Simulation summary

| formula | space group | case | theory | result |
|---|---|---|---|---|
| Zr6Ru5Pd | Immm | (001)-oriented surface, 6.9 Å film | vdW-DF3-opt2 | work function Φ 4.45 eV |
| K3ScTa2O9 | P-3m1 | W-on-Ta substitution, 16.7% W | HSE06 hybrid DFT | DOS within ~0.4 eV of E_F 0.410 states/eV per atom |
| Ga8P5As3 | P1 | neutral P-on-As antisite (site 2 of 3), 32-atom cell | HSE06 hybrid DFT | calculated largest spacing between adjacent energy levels near the Fermi level 2.123 eV; calculated energy gap between occupied and unoccupied states 2.123 eV |
| MnAu3 | - | (100) surface slab, about 8 Å thick | HSE12s | calculated bandgap 0.00 eV |